DFT results

With r2SCAN meta-GGA, we obtain for Ge3W4 (P21/m, no. 11) a mass density of 11.63 g/cc, an E_hull (compound itself excluded from the hull) of 119 meV atom⁻¹, a cohesive energy (E_coh) of 6.10 eV/atom and a density of states at the Fermi level of 0.25 per eV per atom.
With r2SCAN meta-GGA, we obtain for AsCdTl (Pnma, no. 62) a mass density of 8.45 g/cc, an E_hull (compound itself excluded from the hull) of -8 meV atom⁻¹ and a cohesive energy (E_coh) of 2.15 eV/atom.
With r2SCAN meta-GGA, we obtain for Ca2O6RuTc (P21/c, no. 14) a mass density of 5.44 g/cc, an E_hull (compound itself excluded from the hull) of 6 meV atom⁻¹ and a cohesive energy (E_coh) of 5.62 eV/atom.
Calculations on InGeSi (I41md) with r2SCAN meta-GGA yield a mass density of 4.70 g/cc, an E_hull (compound itself excluded from the hull) of 183 meV atom⁻¹, a cohesive energy (E_coh) of 3.47 eV/atom and a density of states at the Fermi level of 0.25 per eV per atom.
Calculations on MnP-type vanadium monosulfide with DFT (PBEsol) yield a mass density of 5.30 g/cc and a density of states at the Fermi level of 0.93 per eV per atom. Experiment gives VS (phase not stated) a density of 4.89 g/cm³ (specific gravity).
With r2SCAN meta-GGA, we obtain for Ru6Si (P21/m, no. 11) a mass density of 11.32 g/cc, an E_hull (compound itself excluded from the hull) of 46 meV atom⁻¹, a cohesive energy (E_coh) of 6.21 eV/atom and a density of states at the Fermi level of 0.69 per eV per atom.
Calculations on InMoN2 (P63/mmc, no. 194) with r2SCAN meta-GGA yield a mass density of 8.35 g/cc, an E_hull (compound itself excluded from the hull) of 290 meV atom⁻¹, a cohesive energy (E_coh) of 4.48 eV/atom and a density of states at the Fermi level of 0.41 per eV per atom.
With vdW-DF-cx, we obtain for BaSSbSe2 (P21/c, no. 14) a mass density of 5.41 g/cc, an E_hull (compound itself excluded from the hull) of 4 meV atom⁻¹ and a density of states at the Fermi level of 0.21 per eV per atom.
With r2SCAN meta-GGA, we obtain for F6NbZn (Pmn21, no. 31) a mass density of 4.74 g/cc, an E_hull (compound itself excluded from the hull) of 41 meV atom⁻¹ and a cohesive energy (E_coh) of 4.62 eV/atom.
With r2SCAN+rVV10, we obtain for V3Te2Se (Cmcm) a mass density of 6.38 g/cc, an E_hull (compound itself excluded from the hull) of 28 meV atom⁻¹ and a cohesive energy (E_coh) of 4.50 eV/atom.
With r2SCAN meta-GGA, we obtain for ZrNb2CrFe4 (R3m) a mass density of 7.95 g/cc, a cohesive energy (E_coh) of 5.09 eV/atom and a density of states at the Fermi level of 0.838 per eV per atom.
Calculations on BaCu3Ga5 (P21/m) with r2SCAN meta-GGA yield a mass density of 7.07 g/cc, an E_hull (compound itself excluded from the hull) of 24 meV atom⁻¹, a cohesive energy (E_coh) of 3.41 eV/atom and a density of states at the Fermi level of 0.25 per eV per atom.
With r2SCAN+rVV10, we obtain for BrISc (R3m, no. 160) a mass density of 4.74 g/cc, an E_hull (compound itself excluded from the hull) of 29 meV atom⁻¹ and a cohesive energy (E_coh) of 3.90 eV/atom.
Calculations on Mg5O6Ti (P31m, no. 157) (ISPIN = 1) with r2SCAN meta-GGA yield a mass density of 3.92 g/cc and a cohesive energy (E_coh) of 5.41 eV/atom.
Calculations on Mn2IrPd2Zn (P4/mmm) with r2SCAN meta-GGA yield a mass density of 11.36 g/cc, an E_hull (compound itself excluded from the hull) of 127 meV atom⁻¹, a cohesive energy (E_coh) of 4.29 eV/atom and a density of states at the Fermi level of 0.40 per eV per atom.
Calculations on BNb2 (I4/mcm, no. 140) with r2SCAN meta-GGA yield a mass density of 7.92 g/cc, an E_hull (compound itself excluded from the hull) of 91 meV atom⁻¹, a cohesive energy (E_coh) of 6.85 eV/atom and a density of states at the Fermi level of 0.54 per eV per atom.